Simulation summary

* Au₆Ga₃La₂ in R-3c, no. 167: DFT (r2SCAN) Au quadrupolar coupling magnitude 161 MHz, highest-frequency Au NQR line 90.2 MHz
* Mo₂Se₆W in P3m1, no. 156, mobile electrons: HSE06 + spin-orbit coupling maximum PF/τ at 300 K 21 ×10¹⁰ W/(m K² s), maximum PF/τ at 600 K 44 ×10¹⁰ W/(m K² s), maximum PF/τ at 900 K 63 ×10¹⁰ W/(m K² s)
* Ca8NiAu2 in C2/m: DFT (r2SCAN) V_zz at the Au nucleus -14.2 ×10²¹ V/m², η of the EFG at Au 0.48
* Fe₂RhSi in P4mm, no. 99: r2SCAN + spin-orbit coupling MAE density 0.27 MJ/m³, E_MCA 0.041 meV per magnetic atom, anisotropy field 0.55 T, magnetic hardness parameter √(K/(μ₀M_s²)) 0.47, theoretical (BH)_max 304 kJ/m³
* IrMn₂Te₆ in P-31m, no. 162: r2SCAN + spin-orbit coupling MAE density 1.93 MJ/m³, E_MCA 1.4 meV per magnetic atom
* Ag₂GeHgS₄ in Pc, no. 7: DFT (r2SCAN) V_zz at the Hg nucleus 9.43 ×10²¹ V/m², η of the EFG at Hg 0.98, Hg quadrupolar coupling magnitude 88.3 MHz, highest-frequency Hg NQR line 50.7 MHz
* film of Sr₀.₇Y₀.₃O₁.₁₅ on Ge: DFT (r2SCAN) (remark: a learned potential made the glass; this method failed its lab check) gate insulator density ρ_ins 4.418 g cm⁻³, insulator's high-frequency relative permittivity ε_∞ 3.392
* AuPSb₂ in Pmm2, no. 25: DFT (r2SCAN) V_zz at the Au nucleus 9.57 ×10²¹ V/m², η of the EFG at Au 0.05, Au quadrupolar coupling magnitude 127 MHz, highest-frequency Au NQR line 63.3 MHz